{"compound": "hydroxylated (-111) face of monoclinic-phase HfO2 with singly coordinated OH at 2.3 nm⁻² and bridging OH at 2.3 nm⁻²", "system": "band of the symmetric Hf-O stretch of OH bonded to two Hf (one mode per cell) at the reacting site after the step O-H* + MoOCl4 → O-MoOCl3* + HCl, lateral cell size 1.3 nm²", "method": "PBEsol", "remark": "other bonds also changed, which the equation doesn't show; the product may have lower forms", "mean bond length ⟨r⟩ of the stretching bonds [Å]": 2.116}
{"compound": "α-cristobalite SiO2(101) with 4.9 Q³ silanols/nm²", "system": "C atom (in C4H9O2Sb; bonded to 2 H, O and C) of the adsorbed product of the step O-Sb(OEt)2* + H → O-Sb(OEt)(OCHMe)* + H2 (earlier: Sb(OEt)3 binds at O-H and loses OEt as EtOH), surface coverage 0.61 nm⁻²", "method": "HSE06 ΔSCF on r2SCAN+rVV10 geometries", "remark": "not checked against measurements; the product may have lower forms; less sure, as electrons probably drifted into a level that the hole pulls down", "core-level C 1s binding-energy shift (relative to C bonded to 2 H, O and C in gaseous Sb(OEt)3) [eV]": 0.21}